Compound; Symmetry; Theory; Result
monoclinic LiAg5F6; C2/m; r2SCAN shifted to the HSE06 gap; "refractive index at long wavelengths 1.90; electronic permittivity 3.61; refractive index at 589 nm 1.98; birefringence at long wavelengths 0.032; birefringence at 589 nm 0.035; onset of direct absorption at 1 per μm 2.82 eV"
orthorhombic Ta6Si5; Ibam; DFT-r2SCAN; states at the Fermi level 0.44 per eV per atom
tetragonal LaYAu2; P4/mmm; DFT-r2SCAN; "nearest neighbours (La–Au) 3.19 Å; nearest neighbours (Y–Au) 3.19 Å"
rhombohedral MnTi4Te8; R-3m; r2SCAN+rVV10; site moments (Mn) 4.37 μB